{"compound": "gas-phase reaction GeHI3 + HI → GeI4 + H2", "method": "CCSD(T)//ωB97X-D3(BJ)", "remark": "the same calculation in ωB97M-V missed its lab check on activation energies; its basis overbinds saddles with such heavy atoms, so the barrier is probably too low", "activation enthalpy ΔH‡ at 298 K for the singlet pathway from isolated reactants [kJ/mol]": 179.3}
{"compound": "diamond-cubic germanium", "system": "substitutional manganese dopant, at the measured lattice, charge -1, spin 2, about Cs symmetry, nucleus: Ge with 4 Ge at 2.42 to 2.46 Å, 4.06 Å from the atom with the most spin, mean of 2 alike", "method": "PBEsol on HSE06 geometries", "net unpaired spin inside the atomic Voronoi polyhedron [electrons]": 0.019}
{"compound": "VN (vanadium nitride)", "space_group": "P-6m2", "system": "vacancy-mediated migration of palladium, N-substitutional, in a pair with V_N, rich limits at Δμ_i = 0 or zero vacancy formation energy, whichever is reached first, without other compounds", "method": "RPBE on r2SCAN geometries", "remark": "the same calculation in r2SCAN missed its lab check; an upper bound; diffusion in real samples may be far faster", "E_a for diffusion, equilibrium c_v, V-rich [eV]": 3.14, "E_a for diffusion, equilibrium c_v, N-rich [eV]": 5.09}
{"compound": "diamond (carbon)", "system": "substitutional vanadium dopant, μ_tot(q = +1) = 0 μB, μ_tot(q = 0) = 1 μB", "method": "HSE", "configuration coordinate displacement ΔQ for the +1/0 transition [amu^½ Å]": 4.00, "max. atomic displacement, +1/0 [Å]": 0.52}
{"compound": "free pair of neutral tantalum and lead atoms", "system": "lowest-energy electronic solution found, classical scattering integral over the repulsive part of the pair potential, energy as E_CM", "method": "scalar-relativistic r2SCAN", "remark": "not checked against measurements", "cross section for momentum transfer at an energy of 100 eV [Å²]": 5.95, "cross section for momentum transfer at an energy of 300 eV [Å²]": 3.89, "cross section for momentum transfer at an energy of 1000 eV [Å²]": 2.28, "cross section for momentum transfer at an energy of 3000 eV [Å²]": 1.33}
{"compound": "Mg_Si at the coincidence-site-lattice interface between Si-terminated CoSi2(111) and bilayer graphene", "system": "solute on the most open Si site, 1.10 nm² per solute atom, 3:7 surface-cell match, 10.9° rotation, graphene strain 0.1% and 0.1%", "method": "r2SCAN+rVV10", "remark": "not checked against measurements; an idealized interface, with no sites tried inside the graphene", "bulk-to-segregation-site energy difference for the solute, substitutional in bulk CoSi2 as reference (negative = exothermic segregation) [eV]": -1.33}
{"compound": "bare Ta(110)", "system": "reaction SiH3(NiPr2) → SiH3* + NiPr2* (dissociative adsorption), 1.23 nm² cell", "method": "transition-state theory on rev-vdW-DF2//r2SCAN+rVV10", "remark": "r2SCAN+rVV10 missed its lab check on barriers; a barrierless path may exist; a lower path may exist", "log10 k_ads→TS (k in s⁻¹) at 100 °C": 10.5, "log10 k_ads→TS (k in s⁻¹) at 200 °C": 11.1, "log10 k_ads→TS (k in s⁻¹) at 300 °C": 11.4, "log10 k_ads→TS (k in s⁻¹) at 400 °C": 11.6}
{"compound": "SiBrI* scission to SiI* + Br* on Si-terminated ZrSi2 (021) (axis convention c < a < b)", "method": "rev-vdW-DF2", "remark": "not checked against measurements", "reaction energy E_rxn, non-interacting separate adsorbates [eV]": -0.97}
{"compound": "gas-phase reaction RuClF(CO)3 + HF → RuF2(CO)3 + HCl", "method": "collision-limit rate theory on ωB97M-V//ωB97X-D3(BJ)", "remark": "this method missed its lab check on rates; no saddle was found, and the real rate may be far lower", "base-10 logarithm of an upper limit to the limiting high-pressure rate constant k_∞ in cm³ molecule⁻¹ s⁻¹ at 100 °C": -16.9, "base-10 logarithm of an upper limit to the limiting high-pressure rate constant k_∞ in cm³ molecule⁻¹ s⁻¹ at 200 °C": -15.2, "base-10 logarithm of an upper limit to the limiting high-pressure rate constant k_∞ in cm³ molecule⁻¹ s⁻¹ at 300 °C": -14.2, "base-10 logarithm of an upper limit to the limiting high-pressure rate constant k_∞ in cm³ molecule⁻¹ s⁻¹ at 400 °C": -13.4}
{"compound": "monoclinic gallium oxide", "system": "sulfur substituting for oxygen paired with lithium substituting for gallium, charge +1, spin 1/2, on the Ga site with 4 O at a mean 1.84 Å and the O site with 3 Ga at a mean 1.91 Å, about C1 symmetry, nucleus: O with 1 S at 1.59 Å, 1 Ga at 1.94 Å and 1 Li at 1.94 Å, 1.59 Å from the atom with the most spin", "method": "r2SCAN on HSE06 geometries", "remark": "this charge is never the stable one; in a test radical the isotropic part was over 25% off the all-electron value", "¹⁷O Fermi contact term [MHz]": -21.9, "electron–nuclear dipolar coupling constant T for ¹⁷O (A∥ = A_iso + 2T) [MHz]": -24.6}
{"compound": "reaction Ti(N(CH3)2)3(Cp)* → Ti(cyclo[CCHCHCHCH])(N(CH3)2)3* + H* on Si/Ti-terminated C54-TiSi2(131) (axes a < b < c)", "method": "harmonic transition-state theory on rev-vdW-DF2", "remark": "this method missed its lab check on barriers; the barrier may be too low, as DFT didn't follow the whole path", "base-10 logarithm of the reactive sticking coefficient at 300 °C": 0.0}
{"compound": "Nb4N3", "space_group": "I4/mmm", "system": "interstitial chlorine diffusion, migration through the N site with Cl kicking out its occupant, in the [001] direction of maximum diffusivity, 1 bar Cl2 atmosphere, extrapolated from infinite dilution without compound formation", "method": "r2SCAN+rVV10 + harmonic transition-state theory on rescaled r2SCAN geometries and vibrations", "remark": "not checked against measurements; the small cell strains the saddle, raising its energy; a lower path may have been missed", "log10 P (permeability in atoms/m/s, T = 100 °C)": -70.8, "log10 P (permeability in atoms/m/s, T = 400 °C)": -31.3, "log10 P (permeability in atoms/m/s, T = 800 °C)": -13.0}
{"compound": "Si dangling bond (backed by three N) after S addition, near the interface of Si3N4 on the polar faces of GaN", "system": "a-Si3N4/GaN(000-1) N-face, interface 2, 1.0 Å into the a-Si3N4", "method": "HISS", "remark": "one site in one model; a metastable level in HSE06; a lower structure may be missing; the passivant also bonds to other atoms; the same calculation in HSE06 missed its lab check", "0/-1 trap level above the GaN valence band edge [eV]": 2.04}
{"compound": "RhAl (rhodium aluminide)", "space_group": "Pm-3m", "system": "Bi in solid solution, Δμ_i ≤ 0 and vacancy E_f ≥ 0 as the only bounds on the rich limits, no limits from other compounds", "method": "r²SCAN", "remark": "this method missed its lab check; this route is in doubt", "activation energy for Al-vacancy-mediated diffusion at equilibrium under Rh-rich conditions, referenced to the most stable site [eV]": 1.43, "Q (V_Al mechanism, equilibrium, Al-rich, from the most stable site) [eV]": 3.25}
{"compound": "the transition state of the gas-phase ligand exchange RhCl3 + Si(CH3)3(N(CH3)2) → Rh(N(CH3)2)Cl2 + SiCl(CH3)3", "system": "triplet path", "method": "ωB97X-D3(BJ)", "absolute frequency of the imaginary mode [1/cm]": 134, "net Hirshfeld charge on the first reactant moiety [e]": -0.12, "net spin population on the first reactant fragment": 1.93}
{"compound": "monoclinic zirconia", "system": "ruthenium substituting for zirconium, charge +1, spin 3/2, about C1 symmetry, nucleus: O with 1 Ru at 1.91 Å and 2 Zr at 2.26 to 2.27 Å, 1.91 Å from the atom with the most spin", "method": "PBEsol on HSE06 geometries", "¹⁷O Fermi contact term [MHz]": -2.40, "electron–nuclear dipolar coupling constant T for ¹⁷O (A∥ = A_iso + 2T) [MHz]": 6.54, "¹⁷O nuclear quadrupole coupling e²Qq/h [MHz]": -4.35, "net unpaired spin inside the atomic Voronoi polyhedron [electrons]": 0.248}
{"compound": "half-reaction [As(C2O4)(OH)4]⁻(aq) + 2 H⁺(aq) + 2 e⁻ → [As(C2O4)(OH)2]⁻(aq) + 2 H2O", "system": "ligand, in any protonation state: oxalate", "method": "PBE0-D3(BJ)/SMD//B3LYP-D4 with no outer waters", "remark": "the same calculation in ωB97M-V/SMD missed its lab check; the method's mean absolute error on like measurements is 0.38 V", "standard potential E° vs. SHE [V]": 0.53}
{"compound": "tetragonal strontium titanate", "system": "manganese substituting for titanium, charge 0, spin 3/2, about C1 symmetry, nucleus: Mn with 6 O at 1.86 to 1.96 Å, part of the defect and with the most spin", "method": "HSE", "remark": "some of the distortion may be the host's own; its structure isn't quite that of the measured centre", "net unpaired spin inside the atomic Voronoi polyhedron [electrons]": 2.887, "l = 0 projected spin population in the atom's PAW sphere [electrons]": 0.015, "PAW-sphere p spin population of the atom [electrons]": 0.027, "d-projected spin magnetization within the atom's PAW sphere [electrons]": 2.853}
{"compound": "gas-phase dissociative ionization e⁻ + VO(OEt)3 → VO(OEt)2 + OEt⁺ (rearranged) + 2 e⁻", "method": "ωB97M-V//ωB97X-D3(BJ)", "remark": "not checked against measurements", "thermochemical threshold at 0 K [eV]": 9.66}
{"compound": "diamond cubic silicon", "system": "substitutional tellurium dopant paired with a substitutional germanium dopant, μ_tot(q = +1) = 1 μB, μ_tot(q = 0) = 0 μB", "method": "HSE", "remark": "depends on the cell's size; such values missed their lab check", "Franck–Condon relaxation energy in charge state +1 after a vertical transition from charge state 0 [eV]": 0.01, "electron–phonon coupling strength (Huang–Rhys factor) in charge state +1, from the geometry of charge state 0": 0.51, "accepting-mode phonon energy ħΩ for charge state +1, along the +1/0 configuration coordinate [meV]": 29, "Franck–Condon relaxation energy in charge state 0 after a vertical transition from charge state +1 [eV]": 0.01, "electron–phonon coupling strength (Huang–Rhys factor) in charge state 0, from the geometry of charge state +1": 0.50, "accepting-mode phonon energy ħΩ for charge state 0, along the +1/0 configuration coordinate [meV]": 28}
{"compound": "TaAl3 (tantalum trialuminide)", "space_group": "I4/mmm", "system": "tI8 D0₂₂, stretched along [101] under uniaxial stress", "method": "r²SCAN", "minimum Ta–Al distance at maximum stress among atoms that are neighbors in the unstrained crystal [Å]": 2.72, "longest Ta-Al distance at maximum stress among pairs that are neighbours in the undeformed lattice [Å]": 3.35, "d_min(Al–Al) at peak stress (neighbor pairs of the unstrained lattice) [Å]": 2.66, "length of the longest original Al–Al bond at the stress maximum [Å]": 3.26}
{"compound": "GeH2(OH)–SiH3 + H2O (aqueous Ge–Si cleavage assisted by H3PO4, SiGe cluster model)", "system": "direct mechanism with no adduct intermediate, 3 additional explicit waters, etchant concentration 1 mol/L", "method": "PBE0-D3(BJ)/SMD//B3LYP-D4", "remark": "this method missed its lab check; the change with temperature is unreliable; ωB97M-V's barriers for Ge and SiGe are far above those from measured etch rates", "lg(k/s⁻¹) per bond from Eyring theory at 80 °C and c(etchant) = 1 mol/L": -12.7, "lg(k/s⁻¹) per bond from Eyring theory at 160 °C and c(etchant) = 1 mol/L": -9.7}
{"compound": "the reaction NH3* → NH2* + H* on Mo(110) precovered with 1.7 acac per nm²", "system": "1.75 nm² cell, acac: acetylacetonate", "method": "harmonic transition-state theory on r2SCAN+rVV10//rev-vdW-DF2", "remark": "the same calculation in rev-vdW-DF2 missed its lab check on clean surfaces' barriers; the search may have missed a lower arrangement of the layer", "log10 of the forward rate coefficient in s⁻¹ at 200 °C": 6.1, "log10 of the forward rate coefficient in s⁻¹ at 300 °C": 7.2, "log10 of the forward rate coefficient in s⁻¹ at 400 °C": 8.0, "log10 of the backward rate constant in site⁻¹ s⁻¹ at 300 °C and unit coverages": -2.8}
{"compound": "N2H4* → NH2NH* + H* step on ruthenium(10-15) carrying 2.4 preadsorbed N,N'-dimethylacetamidinate (Me-amd) ligands per nm²", "system": "1.69 nm² cell, Me-amd: N,N'-dimethylacetamidinate", "method": "harmonic transition-state theory on r2SCAN+rVV10//rev-vdW-DF2", "remark": "the same calculation in rev-vdW-DF2 missed its lab check on clean surfaces' barriers; the barrier may be too high, as the path starts above the reactants' lowest state", "log10 of the forward rate coefficient in s⁻¹ at 200 °C": 6.5, "log10 of the forward rate coefficient in s⁻¹ at 300 °C": 7.7, "log10 of the forward rate coefficient in s⁻¹ at 400 °C": 8.6, "log10 of the backward rate constant in site⁻¹ s⁻¹ at 300 °C and unit coverages": 2.4}